r2SCAN gives the (11-21) surface of URhSn (space group P-62m) (ending in 2 Rh over 2 U) a work function of 3.35 eV.